Task: estimate the HSE06 ΔSCF on r²SCAN geometries result for the nearest metal to an H on metal at an O vacancy holding two H (charge +2) in amorphous InGaZnO4 of low density (5.24 g/cm³) (remark: not checked against measurements; a learned potential made the glass; without the cell's charged background, about 0.2 eV higher per unit of positive charge; some sites include a lasting rearrangement of the glass).
Answer: avg. ΔBE(Ga 2p) (6 Ga sites, vs. mean Ga BE of the defect-free film) 0.33 eV, Ga 2p CLS (min. of 6 Ga sites, site BE minus average Ga BE in the defect-free film) 0.16 eV and ΔBE(Ga 2p) relative to the Ga mean in the defect-free film (max of 6 Ga sites) 0.46 eV

Task: estimate the r²SCAN ΔSCF result for a Ga atom (neighbours O at 1.84, 1.93, 1.96 and 2.08 Å; H at 1.60 Å; nearest metal Ga at 2.86 Å; 1.6 Å from the defect) at interstitial H (charge -1; as H on metal; nearest metals Ga at 1.6 Å, Ga at 1.7 Å, Ga at 2.9 Å, Ga at 3.1 Å and Ga at 3.2 Å) in amorphous multicomponent oxide with In, Ga and Zn cations in a mole ratio of 1:4:1 (remark: not checked against measurements; a learned potential made the glass; usually not the lowest form at this charge; without the cell's charged background, about 0.2 eV higher per unit of positive charge).
Answer: Ga 2p core-level binding energy shift relative to the Ga average in the defect-free film -0.19 eV

Q: What does LAK ΔSCF on r²SCAN geometries give for a Ga atom (neighbours O at 1.89, 1.92, 1.98, 2.00 and 2.01 Å; nearest metal Ga at 2.93 Å; 3.21 Å from the defect) at interstitial H (charge +1; as a hydroxyl; nearest metals Ga at 2.4 Å, Ga at 2.5 Å, Ga at 2.6 Å, Ga at 2.7 Å and Ga at 3.2 Å) in amorphous-phase Ga₂O₃ (remark: not checked against measurements; a learned potential made the glass; without the cell's charged background, about 0.2 eV higher per unit of positive charge)?
A: The Ga 2p core-level binding energy shift relative to the Ga average in the defect-free film is 0.22 eV.

Q: What does HSE06 ΔSCF on r²SCAN geometries give for a Ga atom (neighbours O at 1.96, 1.97, 2.00 and 2.04 Å; H at 1.63 and 1.78 Å; nearest metal Ga at 2.93 Å; 1.63 Å from the defect) at an O vacancy holding two H (charge 0; as two H on metals; the missing O was bonded to 1 In and 2 Ga; nearest metals Ga at 1.8 Å, In at 2.1 Å, Ga at 2.5 Å, Zn at 3.3 Å and Ga at 3.4 Å) in amorphous multicomponent oxide with In, Ga and Zn cations in a mole ratio of 2:3:1 (remark: not checked against measurements; a learned potential made the glass)?
A: The Ga 2p core-level binding energy shift relative to the Ga average in the defect-free film is -0.60 eV.

Q: What does HSE06 ΔSCF on r²SCAN geometries give for a Ga atom (with a share of the trapped electrons; neighbours O at 2.01, 2.03 and 2.05 Å; nearest metal Zn at 2.62 Å; 1.45 Å from the defect) at an O vacancy (charge 0; the missing O was bonded to 1 In, 1 Ga and 1 Zn; nearest metals Ga at 1.4 Å, Zn at 1.5 Å, In at 2.8 Å, Ga at 3.3 Å and Zn at 3.5 Å) in amorphous In-Ga-Zn oxide (In:Ga:Zn = 1:1:4) (remark: not checked against measurements; a learned potential made the glass)?
A: The Ga 2p core-level binding energy shift relative to the Ga average in the defect-free film is -0.47 eV.

Q: What does HSE06 ΔSCF on r²SCAN geometries give for a Ga atom (with a share of the trapped electrons; neighbours O at 1.83, 1.88 and 1.89 Å; nearest metal In at 2.57 Å; 2.67 Å from the defect) at an O vacancy holding one H (charge -1; as H on metal; the missing O was bonded to 2 Ga and 1 Zn; nearest metals Zn at 1.9 Å, Ga at 2.0 Å, Ga at 2.7 Å, Ga at 3.2 Å and In at 3.4 Å) in amorphous In-Ga-Zn oxide (In:Ga:Zn = 1:3:2) (remark: not checked against measurements; a learned potential made the glass; metals trap two of the electrons, and in HSE06 such forms are almost never as stable as charge +1; without the cell's charged background, about 0.2 eV higher per unit of positive charge)?
A: The Ga 2p core-level binding energy shift relative to the Ga average in the defect-free film is -0.80 eV.

Task: estimate the r²SCAN ΔSCF result for a Ga atom (neighbours O at 1.87, 1.90, 1.91, 1.98 and 1.99 Å; nearest metal Ga at 3.05 Å) in amorphous oxide of In and Ga in the atomic ratio 1:2 (defect-free, quenched sample 2) (remark: not checked against measurements; a learned potential made the glass).
Answer: Ga 2p core-level binding energy shift relative to the Ga average in the defect-free film 0.15 eV

Task: estimate the HSE06 ΔSCF on r²SCAN geometries result for a Ga atom (neighbours O at 1.88, 1.88 and 1.90 Å; H at 1.53 Å; nearest metal Ga at 2.93 Å; 1.53 Å from the defect) at interstitial H (charge -1; as H on metal; nearest metals Ga at 1.5 Å, Ga at 2.8 Å, Ga at 3.1 Å, Ga at 3.3 Å and In at 3.4 Å) in amorphous oxide of In and Ga in the atomic ratio 1:5 (remark: not checked against measurements; a learned potential made the glass; usually not the lowest form at this charge; without the cell's charged background, about 0.2 eV higher per unit of positive charge).
Answer: Ga 2p core-level binding energy shift relative to the Ga average in the defect-free film -0.68 eV

Q: What does HSE06 ΔSCF on r²SCAN geometries give for the nearest metal to an H on metal at an O vacancy holding one H (charge +1) in amorphous oxide of Ga and Zn in the atomic ratio 1:2 (remark: not checked against measurements; a learned potential made the glass; without the cell's charged background, about 0.2 eV higher per unit of positive charge; some sites include a lasting rearrangement of the glass)?
A: The avg. ΔBE(Ga 2p) (4 Ga sites, vs. mean Ga BE of the defect-free film) is 0.08 eV, the Ga 2p CLS (min. of 4 Ga sites, site BE minus average Ga BE in the defect-free film) is -0.04 eV and the ΔBE(Ga 2p) relative to the Ga mean in the defect-free film (max of 4 Ga sites) is 0.21 eV.